First-principles data

Within r2SCAN+rVV10, Mg$_8$CuAg$_7$Sb$_8$ [C2, monoclinic] is found to have a net spin moment of 0.00 μB/atom.